Computed values

[r2SCAN] β-Ga2O3 in C2/m, Zr on Ga's site next to a vacancy of O, on the Ga site with 6 O neighbours at a mean 2.00 Å and the O site with 3 Ga neighbours at a mean 1.87 Å, net spin 0 μB at charge +1 and 1 μB at charge 0 (remark: the pair isn't bound at some charges; one charge would lose its carrier to a band; such barriers missed their lab check, and real ones can be far lower): classical capture barrier from the configuration-coordinate curves (electron capture at charge +1) = 0.36 eV
[DD-r2SCAN] InGaZnO4 in P2/m, Al on Ga's site next to a vacancy of Ga, with its cations ordered, net spin 0 μB at charge -1 and 1 μB at charge -2, in a metastable form at charge -1 (remark: one charge is never the lowest (negative U); a lower electronic state was found; such barriers missed their lab check, and real ones can be far lower): classical capture barrier from the configuration-coordinate curves (hole capture at charge -2) = 0.07 eV, Marcus capture barrier (hole capture at charge -2) = 0.07 eV
[HSE06] monoclinic HfO2 in P21/c, Si on Hf's site next to a vacancy of O, on the O site with 3 Hf neighbours at a mean 2.08 Å, net spin 1 μB at charge +1 and 0 μB at charge 0, in a metastable form at charge +1 (remark: one charge is never the lowest (negative U); such barriers missed their lab check, and real ones can be far lower): classical capture barrier from the configuration-coordinate curves (electron capture at charge +1) = 0.15 eV, Marcus capture barrier (electron capture at charge +1) = 0.12 eV
[HISS] rutile tin(IV) oxide, tin-site rhenium, spin state with total moment 2 μB for defect charge +1 and 3 μB for defect charge 0 (remark: from an extrapolated curve; such barriers missed their lab check, and real ones can be far lower): classical capture barrier from the configuration-coordinate curves (hole capture at charge 0) = 0.98 eV